Computed values

At the binary-encounter-Bethe (BEB) theory on G0W0 levels//ωB97X-D3(BJ) level, gaseous GaFBr2 (name: dibromofluorogallium) (remark: this method missed its lab check) shows a peak total electron-impact ionization cross section of 11.4 Å².

According to DFT (PBEsol), Cu randomly substituted for Zr in ZrN (zirconium(III) nitride) (space group Fm-3m, cubic) (12.0 per 100 lattice sites, or 24% of the Zr sites) (remark: the lattice partly rebuilt itself on relaxing; not fully relaxed) has a density of states at the Fermi level of 0.17 states/(eV atom).

According to HSE06 hybrid DFT, Ca on Ga's site next to interstitial H in β-Ga2O3 (space group C2/m) (charge +1, spin 1/2, on the Ga site with 6 O at a mean 2.00 Å, about C1 symmetry, nucleus: O with 3 Ga at 1.84 to 1.98 Å, 2.78 Å from the atom with the most spin) has a net p spin on the atom (in its PAW sphere) of 0.061 electrons.

At the RPBE//rev-vdW-DF2 level, the H-transfer step AlH3(N(CH3)3)* → AlH2(N(CH3)3)* + H* on Ru(0001) carrying 9.8 preadsorbed O per nm² (1.02 nm² cell) (remark: the layer rearranges into a higher form than its reference, and a lower one may exist) shows an energy of the transition state less that on the clean surface, both relative to the gas of 1.15 eV.

At the r2SCAN meta-GGA level, Al on Ga's site near the interface of amorphous SiO2 on β-Ga2O3(-201) (2.5 Å into the β-Ga2O3 from interface 1) (remark: one site in one model; shallow levels aren't counted; includes a wider rearrangement of the stack) shows a stable charge with the Fermi level at the VBM of β-Ga2O3 of 2 e and a stable charge with the Fermi level at the CBM of β-Ga2O3 of 0.00 e.

According to rev-vdW-DF2, (CH3)2NNH2 on Mo(110) with 1.7 preadsorbed C6H6 per nm² (1.75 nm² cell) (remark: this method missed its lab check on clean surfaces; the clean surface's cell may differ in width) has a change in adsorption energy from the clean surface (positive if weaker) of 0.42 eV.

According to HSE06+D3(BJ)//r2SCAN+rVV10, Al_n (n = 2) on bare rutile-phase TiO2(110) (lowest form found, unreacted with the surface) (remark: the same calculation in r2SCAN+rVV10 missed its lab check; an atom lies within the surface; the lowest form lies wholly beneath the top layer; depends on the slab's thickness) has a binding energy per atom against free atoms (positive if bound) of 5.18 eV.

At the PBEsol on HSE06 geometries level, N on O's site next to W on Hf's site in HfZrO4 (space group Pc) (polar orthorhombic phase, Hf and Zr in alternate (001) planes, charge -1, spin 1, on the O site with 2 Hf and 2 Zr at a mean 2.19 Å, about C1 symmetry, nucleus: Zr with 6 O at 2.11 to 2.33 Å and 1 N at 2.18 Å, 3.35 Å from the atom with the most spin) shows a net spin on the atom (in its Voronoi cell) of 0.023 electrons.

According to r2SCAN+rVV10//rev-vdW-DF2, solid C10H24Cl2GeN6 (SMILES CN(C)C(=[N][Ge]([Cl])([Cl])[N]=C(N(C)C)N(C)C)N(C)C) (molecular crystal, space group P21/c, 4 formula units per primitive cell) (remark: the same calculation in rev-vdW-DF2 missed its lab check on differences between like compounds) has a sublimation enthalpy at 298 K of 138.4 kJ/mol.

At the r2SCAN ΔSCF on r2SCAN+rVV10 geometries level, an N atom (bonded to 2 C and Hf) of intact adsorbed HfCp(NMe2)3 on clean Cu2O(111) surface (coverage 0.81 per nm²) (remark: its lab check passed, but had no case like this; another termination may be more stable; the surface is metastable, as it has a lower form; partly dissociated, with a bond stretched by over 18%) shows a core-level N 1s binding energy (from the vacuum level of the adsorbate-free surface, calibrated to one measured line) of 402.95 eV.

At the r2SCAN meta-GGA level, Ga vacancy near the pseudomorphic Al0.5Ga0.5N/GaN(0001) interface (3.5 Å into the Al0.5Ga0.5N from interface 2, the N face, (000-1), of GaN against Al0.5Ga0.5N, at a site bonded to 4 N) (remark: one site in one model; one charge is only metastable; the defect moves or rebonds away from this site; the same calculation in HSE06 missed its lab check) shows a transition level above valence band of GaN (+4/+3) of -0.64 eV and a transition level above valence band of GaN (+3/0) of -0.23 eV.

According to rev-vdW-DF2, the band of the Si-Ge stretch of GeH3 bonded to Si (mixed with the motion of the slab's own bonds; one mode per cell) at the reacting site after the step Ge2H6(g) → GeH3* + GeH3* (at the two atoms of one dimer (bare Si and bare Ge)) on otherwise hydrogen-saturated 2×1 silicon (001) surface (2.4 nm² cell) (remark: not checked against measurements; the product may have lower forms; less sure, as it couples to atoms that were held) has an infrared intensity (per cell, field normal to the surface) of 0.0 km/mol.

According to rev-vdW-DF2, the decomposition of adsorbed SiCl3N(C(CH3)(NCH3))(CH3) to adsorbed SiCl2N(C(CH3)(NCH3))(CH3) and adsorbed Cl over the Co/Si-terminated (110) surface of CoSi2 (remark: this method missed its lab check; the saddle is mainly another motion than the bond's breaking) has an energy of the transition state relative to the gas-phase reactant of -0.33 eV.

At the binary-encounter-Bethe (BEB) theory on G0W0 levels//ωB97X-D3(BJ) level, gaseous Mo(NtBu)(NMe2) (name: (tert-butylimido)(dimethylamido)molybdenum) (remark: not checked against measurements) shows a total electron-impact ionization cross section at 8 eV of 0.213 Å², a total electron-impact ionization cross section at 10 eV of 1.31 Å², a total electron-impact ionization cross section at 12 eV of 2.83 Å², a total electron-impact ionization cross section at 15 eV of 6.09 Å², a total electron-impact ionization cross section at 20 eV of 12.6 Å² and a total electron-impact ionization cross section at 30 eV of 21.5 Å².

According to HSE06 hybrid DFT, a Mg–Be defect pair (Mg_Si–Be_Si) in 4H-carborundum (on the hexagonal site of Si and the hexagonal site of Si, net spin 2 μB at charge 0 and 1 μB at charge -1, in a metastable form at charge -1) (remark: the spin is unsure; the carrier changes its orbital on the way; from an extrapolated curve; such barriers missed their lab check, and real ones can be far lower) has a classical capture barrier from the configuration-coordinate curves (hole capture at charge -1) of 0.15 eV.

According to HISS, an O vacancy with Mg in place of Hf beside it near the interface of monoclinic HfO2(001) on amorphous SiO2 (0.2 Å into the monoclinic HfO2 from interface 1) (remark: one site in one model; shallow levels aren't counted; the defect moves or rebonds away from this site; a nearby site is lower; a lower state of another sort isn't counted) has a stable charge with the Fermi level at the VBM of monoclinic HfO2 of 2 e and a stable charge with the Fermi level at the CBM of monoclinic HfO2 of -2 e.